[DFT (r2SCAN)] Ti3HfN4 [Cmmm], Si at infinite dilution: enthalpy of solution of Si substituting for N = 3.34 eV, N-site substitutional solution enthalpy of Si at solute saturation = 4.13 eV, misfit volume of substitutional silicon on the nitrogen sublattice = 12.5 Å^3
[DFT (r2SCAN)] Hf4GaN2 [Cmcm], dilute Si solute: enthalpy of solution of Si substituting for N = 0.76 eV, N-site substitutional solution enthalpy of Si at solute saturation = 2.21 eV, misfit volume of substitutional silicon on the nitrogen sublattice = 16.6 Å^3